{"formula": "Ag2 Al1 In1 Se6 Zn2", "sg": "P1, No. 1", "xc": "DFT (r2SCAN)", "formation enthalpy [eV/atom]": -0.69}
{"formula": "Br6 Cd1 Th1", "sg": "C2/m, No. 12", "xc": "r²SCAN+D3(BJ)", "formation enthalpy [eV/atom]": -1.78}
{"formula": "Ag1 Al2 Zr2", "sg": "P4/mbm, No. 127", "xc": "r²SCAN+rVV10", "remark": "doubtful: it includes the strain energy of another functional's geometry", "formation enthalpy [eV/atom]": -0.41}
{"formula": "Br4 I2 Na1 Rb2 Rh1", "sg": "C2/m, No. 12", "xc": "optB88-vdW", "formation enthalpy [eV/atom]": -1.45}